{"compound": "CsCdAsO4", "space_group": "Cc", "method": "r2SCAN", "remark": "without LO-TO splitting", "ω_max(Γ) [1/cm]": 898}
{"compound": "O6SbScSr2", "space_group": "Fm-3m", "method": "r2SCAN+rVV10", "remark": "without LO-TO splitting", "ω_max(Γ) [1/cm]": 834}